Calculations on a random alloy of Al0.733Ru0.267As (F-43m) with r2SCAN yield an average first-neighbour Al–As interatomic distance of 2.46 Å and an average first-neighbour Ru–As interatomic distance of 2.38 Å. Calculations on a disordered solid solution of Zr0.15W0.85S2 (R3m) with r2SCAN+rVV10 yield an average first-neighbour W–S interatomic distance of 2.41 Å and an average first-neighbour Zr–S interatomic distance of 2.53 Å. Calculations on a disordered solid solution of Sn0.625Ge0.375S (Pnma) with r2SCAN+rVV10 yield an average first-neighbour Ge–S interatomic distance of 2.44 Å and an average first-neighbour Sn–S interatomic distance of 2.64 Å. With r2SCAN, we obtain for a random alloy of Ca3Ge0.476Sn0.524O (Pm-3m) an average first-neighbour Ca–Ge interatomic distance of 3.35 Å and an average first-neighbour Ca–Sn interatomic distance of 3.39 Å.